{"compound": "KCr2O4", "space_group": "P2_1/m, no. 11", "method": "DFT (r2SCAN)", "energy of formation [eV/atom]": -2.26}
{"compound": "Mn2SeS", "space_group": "I-42d, no. 122", "method": "hybrid DFT (HSE06)", "energy of formation [eV/atom]": -1.14}
{"compound": "TlBi2O4Br", "space_group": "P4/nmm, no. 129", "method": "r2SCAN+rVV10", "energy of formation [eV/atom]": -1.07}
{"compound": "Cs2CrTiCl6", "space_group": "P2_1/c, no. 14", "method": "r2SCAN+U", "energy of formation [eV/atom]": -1.95}
{"compound": "SrCaSi2N4", "space_group": "Pc, no. 7", "method": "DFT (r2SCAN)", "energy of formation [eV/atom]": -1.36}
{"compound": "RbFeCl3", "space_group": "C2/c, no. 15", "method": "r2SCAN+U+rVV10", "energy of formation [eV/atom]": -1.68}
{"compound": "CsInSnS4", "space_group": "P-1", "method": "DFT-PBE", "energy of formation [eV/atom]": -0.75}
{"compound": "TmCuSn", "space_group": "P6_3mc, no. 186", "method": "DFT-PBE", "energy of formation [eV/atom]": -0.58}